We ran DFT-HSE06 on NiGeO3 (space group R-3) and found that its net magnetic moment is 0.00 μB per atom.
When Ba3Ni2O5 (space group Cmmm, No. 65) (on the lattice of Sr3Ni2O5) is calculated with BEEF-vdW, the net magnetic moment is 0.04 μB per atom.
When In2MnZnF6 (space group Fm-3m, No. 225) is calculated with N12, the net magnetic moment is 0.50 μB per atom.
We ran vdW-DF2 on CoPt2 (space group Immm, No. 71) (spins parallel) and found that its net magnetic moment is 0.88 μB per atom.
When MnBiO4 (space group I41/amd) (spins up-down-up-down) is calculated with LDA+U, the net magnetic moment is 0.00 μB per atom.
When MnS6F2 (space group C2/m, No. 12) (spins ferromagnetic) is calculated with DFT-r2SCAN, the net magnetic moment is 0.56 μB per atom.
We ran HLE17 on ZrMnRh2 (space group P4/mmm, No. 123) and found that its net magnetic moment is 0.00 μB per atom.
We ran optB86b-vdW+U on MnGa2SbO8 (space group Cmmm, No. 65) and found that its net magnetic moment is 0.18 μB per atom.
We ran DFT-PBEsol on Cu3Co4Ni5 (space group Pmm2) (at 20 GPa) and found that its net magnetic moment is 0.75 μB per atom.
We ran PBEsol+SOC on KUCuTe3 (space group Cmcm, No. 63) and found that its net magnetic moment is 0.27 μB per atom.
We ran DFT-HSE06 on Cr2NiAg (space group P4/mmm, No. 123) (on the lattice of Cr2NiCu) and found that its net magnetic moment is 0.00 μB per atom.
We ran DFT-r2SCAN on TaNbCo3Ni3 (space group Amm2) and found that its net magnetic moment is 0.26 μB per atom.
We ran DFT (LDA) on KReBr6 (space group R-3, No. 148) and found that its net magnetic moment is 0.25 μB per atom.
We ran GAM on CuFe3PtNi (space group Pmm2, No. 25) (at 2.5 GPa) and found that its net magnetic moment is 1.62 μB per atom.
When BaMn2NP (space group Cmcm) (at 5 GPa) is calculated with DFT-PBEsol (remark: not the ground state), the net magnetic moment is 0.41 μB per atom.
When MnFe3Pd3Ni (space group Pmm2, No. 25) (+0.8% biaxial strain in the (001) plane) is calculated with DFT-r2SCAN, the net magnetic moment is 1.87 μB per atom.
We ran sX-LDA on HfMoVS6 (space group P312, No. 149) and found that its net magnetic moment is 0.33 μB per atom.
We ran PBEsol+U on T-phase bismuth iron oxide (-1.2% uniaxial strain along [110]) and found that its net magnetic moment is 0.00 μB per atom. Experimentally, BiFeO3 (perovskite) has a saturation moment per atom of 0.01 μB (in a saturating field, 5 K, weak ferromagnetism of canted antiferromagnet, epitaxial film, SQUID magnetometry).
When MnRhAs (space group P-62m, No. 189) (spins 120° order) is calculated with DFT-PBEsol, the net magnetic moment is 0.00 μB per atom.
We ran DFT-PBEsol on MnPd6In (space group P4/mmm, No. 123) and found that its net magnetic moment is 0.51 μB per atom.
We ran DFT (LDA) on UFe2In (space group Fm-3m, No. 225) and found that its net magnetic moment is 0.00 μB per atom.
When Mn4Pd8MgZnBi2 (space group C2/m) is calculated with HISS, the net magnetic moment is 1.20 μB per atom.
When CaCoPtSi2 (space group I-4m2, No. 119) is calculated with DFT-r2SCAN, the net magnetic moment is 0.17 μB per atom.
When CoNiB (space group Aem2, No. 39) (-0.75% biaxial strain in the (100) plane) is calculated with DFT-PBEsol (remark: doubtful), the net magnetic moment is 0.20 μB per atom.
We ran DFT-PBEsol on Ba2RuFeO6 (space group I4/mmm, No. 139) and found that its net magnetic moment is 0.48 μB per atom.
When MnAu9Cu2 (space group P4/mmm, No. 123) (at 15 GPa) is calculated with DFT-r2SCAN, the net magnetic moment is 0.38 μB per atom.
We ran r2SCAN+SOC on KFeO3 (space group Pm-3m, No. 221) and found that its net magnetic moment is 0.88 μB per atom.
When CuFeS2 (copper iron disulfide) (space group I-4, No. 82) (+4.5% uniaxial strain along [001], other dimensions held) is calculated with optB88-vdW, the net magnetic moment is 0.00 μB per atom.
When CuMnO2 (space group P-1, No. 2) (+1% biaxial strain in the (001) plane) is calculated with SCAN, the net magnetic moment is 0.00 μB per atom.
When IrCo3 (space group Pm-3m) (on the lattice of IrPd3) is calculated with r2SCAN+rVV10, the net magnetic moment is 1.81 μB per atom.
We ran WC on MnB2 (manganese diboride) (space group P6/mmm, No. 191) (remark: not the ground state) and found that its net magnetic moment is 0.58 μB per atom. As measured, it has a saturation moment per atom of 0.0633 μB (AlB2 type).
When Mn4C (space group Pm-3m, No. 221) is calculated with DFT-HSE06, the net magnetic moment is 3.28 μB per atom.